Simulation summary

compound & symmetry & system & functional & remark & result \\
\hline
fluorite-type LaH2 & Fm-3m & +2% biaxial strain in the (001) plane & SevenNet-0 (machine-learned potential) & - & E$_{strained}$ − E$_{unstrained}$ 2.422 meV/atom; average in-plane stress (tensile positive) 1.320 GPa \\
Be & P6$_{3}$/mmc, No. 194 & uniaxial [0001] strain of +2.4% & PBEsol & doubtful & E$_{strained}$ − E$_{unstrained}$ 5.409 meV/atom \\
AlB2-type B$_{2}$Zr & - & (10$\bar{1}$0) plane strained biaxially by +0.5% & MACE-MPA-0 (machine-learned potential) & - & E$_{strained}$ − E$_{unstrained}$ 0.967 meV/atom; average in-plane stress (tensile positive) 2.957 GPa \\
NaTlO2 & R-3m & -3% biaxial strain in the (0001) plane & PET-MAD-S 1.6 (machine-learned potential) & - & E$_{strained}$ − E$_{unstrained}$ 17.50 meV/atom; average in-plane stress (tensile positive) -7.134 GPa \\
CuAu-I AlAs$_{2}$Ga & - & uniaxial [001] strain of -1.2% & PBE+D3(BJ) & - & E$_{strained}$ − E$_{unstrained}$ 0.763 meV/atom; uniaxial stress (tension positive) -0.874 GPa \\
zinc-blende InP & - & (001) plane strained biaxially by -1.5% & PET-OMat-S+D3(BJ) (machine-learned potential) & - & E$_{strained}$ − E$_{unstrained}$ 3.097 meV/atom; average in-plane stress (tensile positive) -1.306 GPa \\
cubic AsB & - & (001) plane strained biaxially by +1.5% & PET-OMat-S (machine-learned potential) & - & E$_{strained}$ − E$_{unstrained}$ 5.189 meV/atom; average in-plane stress (tensile positive) 3.972 GPa \\
fluorite CdF$_{2}$ & - & +2.25% biaxial (001) strain at constant perpendicular cell length & PBE & - & E$_{strained}$ − E$_{unstrained}$ 7.836 meV/atom; average in-plane stress (tensile positive) 4.492 GPa \\
hcp Mg & - & (0001) plane strained biaxially by +1.5% & PBEsol & doubtful & E$_{strained}$ − E$_{unstrained}$ 2.603 meV/atom \\
beta-Sn & I41/amd & +3% biaxial strain in the (001) plane & GFN1-xTB (tight binding) & - & E$_{strained}$ − E$_{unstrained}$ 30.26 meV/atom; average in-plane stress (tensile positive) 6.681 GPa \\
AlIn$_{2}$N$_{3}$ & I$\bar{4}$m2, No. 119 & uniaxial [001] strain of +3.6% & PBEsol & - & E$_{strained}$ − E$_{unstrained}$ 5.961 meV/atom; uniaxial stress (tension positive) 4.187 GPa \\
wurtzite GaN & - & (11$\bar{2}$0) plane strained biaxially by -0.8% & PBE+D3 & - & E$_{strained}$ − E$_{unstrained}$ 1.803 meV/atom; average in-plane stress (tensile positive) -3.013 GPa \\
AlB2-type B$_{2}$Sc & P6/mmm, No. 191 & under +0.75% shear between [11$\bar{2}$0] and [1$\bar{1}$00] & PET-OMat-S (machine-learned potential) & - & E$_{strained}$ − E$_{unstrained}$ 0.415 meV/atom; shear stress σ$_{s}$ 1.736 GPa \\
zinc-blende AlP & F$\bar{4}$3m, No. 216 & (001) plane strained biaxially by +1.5% & PET-OMAD-S (machine-learned potential) & - & E$_{strained}$ − E$_{unstrained}$ 3.237 meV/atom; average in-plane stress (tensile positive) 1.691 GPa \\
Al3AsSb2 & P3m1 & +3% uniaxial strain along [0001], other dimensions held & PBEsol & - & E$_{strained}$ − E$_{unstrained}$ 8.265 meV/atom; uniaxial stress (tension positive) 3.243 GPa \\
Ta & Im$\bar{3}$m, No. 229 & (001) plane strained biaxially by +0.75% & PET-MAD-S 1.6 (machine-learned potential) & - & E$_{strained}$ − E$_{unstrained}$ 0.793 meV/atom; average in-plane stress (tensile positive) 0.884 GPa \\